1. Hf-substituted perovskite SrTiO3 (1 Hf on Ti sites per 4 formula units), (001) film clamped to the lattice of SrMoO3, space group P1, pseudocubic axes a ≤ b: DFT (LDA) (remark: not checked against measurements; for one orientation of the dopants) unit-cell edge length a 3.919 Å, lattice parameter b 3.919 Å, unit-cell edge length c 3.910 Å, formula unit volume Vfu 60.05 Å3, average M–X–M angle between connected octahedra 165.5 deg, max. cell-angle deviation from 90° 0.2 deg
2. AlN in the flat-layer P6_3/mmc-type hexagonal structure (planarity imposed), with Zn on 33.3% and V on 16.7% of cation sites, stress-free, one quasi-random Al24Zn16V8N48 cell: DFT-PBEsol (remark: not checked against measurements) unit-cell edge length a 3.322 Å, cell parameter c 4.359 Å
3. (Mg, Si)-codoped w-GaN with Mg on 16.7% and Si on 16.7% of cation sites, stress-free, one quasi-random Ga32Mg8Si8N48 cell: DFT-r2SCAN (remark: not checked against measurements) unit-cell edge length a 3.171 Å, cell parameter c 5.135 Å
4. (Ca, Hf)-codoped w-AlN with Ca on 8.33% and Hf on 8.33% of cation sites, (0001) film at -3% biaxial strain, one quasi-random Al40Ca4Hf4N48 cell: DFT-PBEsol (remark: not checked against measurements) unit-cell edge length a 3.114 Å, cell parameter c 5.167 Å
5. wurtzite Al0.75Sc0.25N with Ga on 16.7% of the cation sites, (0001) film at -2% biaxial strain, one quasi-random Al28Sc12Ga8N48 cell: DFT (LDA) (remark: not checked against measurements) unit-cell edge length a 3.143 Å, cell parameter c 5.104 Å
6. ZnO in the flat-layer P6_3/mmc-type hexagonal structure (planarity imposed), with Na on 4.17% and Sc on 4.17% of cation sites, stress-free, one quasi-random Zn44Na2Sc2O48 cell: DFT-PBEsol (remark: not checked against measurements) unit-cell edge length a 3.434 Å, cell parameter c 4.479 Å
7. polar orthorhombic (Pca21) ZrO2 with Ge on 6.25% of the cation sites, (001) film at 0% biaxial strain, one quasi-random Zr30Ge2O64 cell: DFT-PBEsol (remark: not checked against measurements) unit-cell edge length a 5.279 Å, lattice constant b 5.033 Å, cell parameter c 5.058 Å
8. rock salt AlN with B on 8.33% of the cation sites, stress-free, one quasi-random Al44B4N48 cell: DFT-r2SCAN (remark: not checked against measurements) unit-cell edge length a 4.048 Å
9. o-HfO2 (Pca21) with 6.25 cation % Al filled layer by layer into adjacent cation planes stacked along [001] and compensating vacancies at 1.56% of the O positions, stress-free, Hf30Al2O63 cell: DFT-HSE06 (remark: not checked against measurements) unit-cell edge length a 5.243 Å, lattice constant b 5.019 Å, cell parameter c 5.052 Å
10. rock salt-type Al0.75Sc0.25N:Ga (8.33% of cations), stress-free, one quasi-random Al32Sc12Ga4N48 cell: DFT (LDA) unit-cell edge length a 4.150 Å
11. rs-GaN with 33.3 cation% Zn and 16.7 cation% Ta, stress-free, one quasi-random Ga24Zn16Ta8N48 cell: DFT-r2SCAN (remark: not checked against measurements) unit-cell edge length a 4.316 Å
12. polar o-Hf0.5Zr0.5O2 with 6.25% of the cations replaced by B and 1.56% of the O sites left vacant as compensation, stress-free, one quasi-random Hf15Zr15B2O63 cell: r2SCAN+rVV10 (remark: not checked against measurements) unit-cell edge length a 5.241 Å, lattice constant b 5.057 Å, cell parameter c 5.054 Å
13. Pd5TlP (P4/mmm): DFT-r2SCAN lattice parameter along the a axis 3.964 Å, cell parameter along the c axis 7.068 Å
14. fluorite-type ScH2: DFT-r2SCAN lattice parameter along the a axis 4.763 Å [experiment: a = 4.783 Å (fluorite type)]
15. GaN in the flat-layer P6_3/mmc-type hexagonal structure (planarity imposed), with Ca on 25% and Zr on 25% of cation sites, stress-free, one quasi-random Ga24Ca12Zr12N48 cell: r2SCAN+rVV10 (remark: not checked against measurements) unit-cell edge length a 3.608 Å, cell parameter c 4.704 Å
16. rs-MgO (16-f.u. supercell, 4 Mg replaced with Be), one quasi-random cell, (111) film at -1% biaxial strain, space group P1, pseudocubic axes a ≤ b ≤ c: DFT (LDA) (remark: not checked against measurements; for one orientation of the dopants) unit-cell edge length a 4.089 Å, lattice parameter b 4.090 Å, unit-cell edge length c 4.122 Å, formula unit volume Vfu 17.22 Å3, max. cell-angle deviation from 90° 1.8 deg
17. polar Pca2₁ HfO2 with cation-site Sc and anion-site H fractions of 3.12% and 1.56% respectively, stress-free, one quasi-random Hf31ScO63H cell: DFT (LDA) (remark: not checked against measurements) unit-cell edge length a 5.177 Å, lattice constant b 4.976 Å, cell parameter c 4.999 Å
18. layered hexagonal (held flat) ZnO with Mg on 50% of the cation sites, clamped to the wurtzite phase's (0001) plane at 0% biaxial strain, one quasi-random Zn24Mg24O48 cell: DFT-PBEsol (remark: not checked against measurements) unit-cell edge length a 3.255 Å, cell parameter c 4.634 Å
19. wurtzite-structure AlN with 33.3% of its cation sites occupied by Lu, (0001) film at -1% biaxial strain, one quasi-random Al32Lu16N48 cell: DFT-r2SCAN (remark: not checked against measurements) unit-cell edge length a 3.283 Å, cell parameter c 5.180 Å
20. PtCd intermetallic (P4/mmm): DFT-r2SCAN lattice parameter along the a axis 2.977 Å, cell parameter along the c axis 3.841 Å
21. layered h-GaN (constrained flat) with 41.7% Sc on the cation sublattice and the dopants restricted to every other c-plane, stress-free, Ga28Sc20N48 cell: DFT (LDA) unit-cell edge length a 3.472 Å, cell parameter c 4.433 Å
22. rs-AlN with 12.5 cation% Mg and 12.5 cation% Sn, stress-free, one quasi-random Al36Mg6Sn6N48 cell: DFT-r2SCAN (remark: not checked against measurements) unit-cell edge length a 4.156 Å
23. rock salt-type ZnO:Mg (8.33% of cations), stress-free, one quasi-random Zn44Mg4O48 cell: DFT-PBEsol (remark: not checked against measurements) unit-cell edge length a 4.260 Å
24. (Sr, Zr)-codoped w-GaN with Sr on 4.17% and Zr on 4.17% of cation sites, stress-free, one quasi-random Ga44Sr2Zr2N48 cell: DFT-r2SCAN (remark: not checked against measurements) unit-cell edge length a 3.236 Å, cell parameter c 5.229 Å